Simulation summary

cubic LaAuSn (F-43m, #216), treated as non-magnetic | DFT-r2SCAN | bulk modulus: 75 GPa
RbSi3As3 (Cmc21), no spin | DFT-r2SCAN | bulk modulus: 28 GPa
orthorhombic CsCuO2 (Cmcm, #63) | r²SCAN+rVV10 | bulk modulus: 38 GPa
cubic GdIn3 (Pm-3m, #221) | DFT-r2SCAN | bulk modulus: 60 GPa
EuRu2P2 (I4/mmm) | DFT-PBE | bulk modulus: 77 GPa
orthorhombic Rb3VSe4 (Pnma, #62) | r²SCAN+rVV10 | bulk modulus: 19 GPa
monoclinic VO(OH) (P21/c, #14) | r²SCAN+rVV10 | bulk modulus: 164 GPa
tetragonal HfSiS (P4/nmm, #129) | DFT-PBE | bulk modulus: 132 GPa
orthorhombic LaNi2PtB (Imma, #74) | DFT-r2SCAN | bulk modulus: 139 GPa
hexagonal CsHgBO3 (P-6, #174) | r²SCAN+rVV10 | bulk modulus: 41 GPa
VRe3Ni2 (P-62m) | DFT-r2SCAN | bulk modulus: 305 GPa
rhombohedral WO3 (R3, #146) | r²SCAN+rVV10 | bulk modulus: 51 GPa; vs measured: WO3 (P21/c): bulk modulus = 27 GPa
FeB-type TiSi (Pnma) | DFT-r2SCAN | bulk modulus: 155 GPa
DyPt2In (Fm-3m) | DFT-PBE | bulk modulus: 123 GPa
monoclinic Ba3Sn2O5(OH)4 (C2/m, #12) | r²SCAN+rVV10 | bulk modulus: 108 GPa
orthorhombic ScFeCo5P4 (Amm2, #38) | DFT-r2SCAN | bulk modulus: 216 GPa